Calculated properties

Ag2F8LaSc (I4/mmm)
functional: SevenNet-0 (machine-learned potential)
remark: doubtful: the cell and its end members may not have kept one structure
alloy formation enthalpy from the P4/mmm parent compounds LaAgF4 and ScAgF4: 9.324 meV per atom